Calculated properties

Compound & Symmetry & Case & measured & Theory & Remark & Electron band mass [m₀] \\
\hline
ScAs3Se4Te2 & Cm & - & - & rev-vdW-DF2 & - & 0.26 \\
TiSn₄S₁₀ & P3̄m1 & - & - & rev-vdW-DF2 & doubtful & 1.00 \\
brookite titanium dioxide & - & [010]–[001] shear strain: +2.25% & unstrained TiO2 (anatase, I41/amd): electron mass 1 m_e (single crystal) & DFT-LDA & - & 1.30 \\
Tl4MnSnF12 & R-3m & -0.5% biaxial strain in the (0001) plane & - & r2SCAN meta-GGA & - & 4.54 \\